Calculations on 3R-AgScO$_2$ with PBEsol yield a c$_{13}$ of 90.93 GPa, a c$_{33}$ of 356.3 GPa, a c$_{44}$ of 12.35 GPa and a Poisson's ratio (Voigt–Reuss–Hill average) of 0.369.